When the tetragonal niobium arsenide (101)/trigonal Zr5Te6(10-10) interface is calculated with r²SCAN+rVV10, the work of separation is 1.69 J/m², the shortest film–substrate distance is 2.66 Å and the Φ(NbAs) − Φ(Zr5Te6) is 0.24 eV.
We ran r²SCAN+rVV10 on I41/a NbO2(100) on R-3m RbSmO2(0001) and found that its work of separation is 0.35 J/m², its shortest film–substrate distance is 3.06 Å and its interface dipole is 2.05 eV.
We ran r²SCAN with HSE06 band edges on Hf2Ni on GaSb(110) (remark: this method failed its lab check) and found that its electron barrier height is 0.19 eV and its hole barrier height is 0.34 eV.
We ran r²SCAN+rVV10 with HSE06 band edges on the germanium dioxide (0001) (quartz structure)–nickel(001) interface and found that its electron barrier height is 1.70 eV.
We ran r²SCAN+rVV10 on I-42d ZnSnSb2(110) on P-4m2 CdZnTe2(112) [zincblende (110)], fit 2 (remark: not checked against measurements) and found that its valence band lineup (ZnSnSb2 measured from CdZnTe2) is 0.68 eV and its conduction band lineup (ZnSnSb2 measured from CdZnTe2) is -0.39 eV.
We ran r²SCAN+rVV10 on the tetragonal molybdenum dioxide (100)/monoclinic yttrium disilicate (110) interface and found that its shortest film–substrate distance is 2.08 Å and its interface dipole is 2.25 eV.
We ran r²SCAN+rVV10 on the B2 thorium monotelluride (110)/orthorhombic disilicon dinitride oxide (110) interface and found that its shortest film–substrate distance is 2.19 Å and its interface dipole is -2.45 eV.
We ran r²SCAN with HSE06 band edges on crystalline CrW deposited on hafnium silicate, interfacial oxygen 4.5 nm⁻² (remark: a learned potential made the glass; doubtful) and found that its hole barrier height is 3.851 eV.